DFT results

PBEsol run on orthorhombic Pt7Rh2 (Fmmm, #69), same cell size and shape as Co2Pt7 finished: bulk modulus B = 348 GPa
r2SCAN run on rhombohedral AlInZn3S6 (R3, #146) finished: electron effective mass = 0.26 m₀
CHGNet 0.3.0 (machine-learned potential) run on ilmenite-type zinc metastannate (R-3, #148), -1% [0001] uniaxial strain finished: E_strained − E_unstrained = 0.346 meV/atom, axial stress under uniaxial loading (tensile positive) = -0.934 GPa
BEEF-vdW run on orthorhombic ordered Zr0.75Ti0.25O2 (Cmmm, #65) finished: calculated smallest direct gap = 2.529 eV
r2SCAN run on monoclinic HgCd2Se2Te (Cm, #8) finished: formation energy from the elements = -0.5 eV/atom
r2SCAN run on Rb2VBr5 (I4mm), -2.4% uniaxial strain along [001] finished: magnetic moment = 0.2 μB/atom
PBEsol run on RbMnSb (P4/nmm), on the lattice of RbMnBi finished: magnetic moment = 1.4 μB/atom
PBEsol+SOC run on orthorhombic Ni3Co5 (Cmmm, #65), +1.5% [100] uniaxial strain finished: density of electronic states g(E) within roughly 0.2 eV on either side of the Fermi level = 1.137 states/eV per atom, maximum local spin moment = 1.685 Bohr magnetons, largest orbital moment magnitude on any atom = 0.080 Bohr magnetons
HSE06 run on YPt2B2C (I4/mmm), +1% uniaxial strain along [001] finished: calculated bandgap = 0.0 eV [experiment: unstrained YPt2B2C (LuNi2B2C type, I4/mmm): band gap 0 eV (a metal, no gap)]
PET-OMAD-S (machine-learned potential) run on orthorhombic HfY3N4 (Cmmm, #65) finished: formation energy from the elements = -1.9 eV/atom
MACE-MPA-0 (machine-learned potential) run on orthorhombic Ru5Cr (Cmmm, #65) finished: shear modulus (VRH average) = 177.0 GPa, Young's modulus (Voigt–Reuss–Hill average) = 441.9 GPa, isotropic Poisson ratio (VRH) = 0.248, longitudinal sound velocity vl (polycrystalline) = 6.858 km s⁻¹, transverse acoustic velocity vT in polycrystalline form = 3.970 km s⁻¹, Debye temperature from elastic wave velocities = 547.8 K
PBEsol run on CdIn2HfO6 (P-6m2) finished: 589 nm reflectivity = 14.77 %, RI at 589 nm = 2.205, absorption index k at 589 nm = 0.275, RI at 193 nm = 2.163, absorption index k at 193 nm = 0.879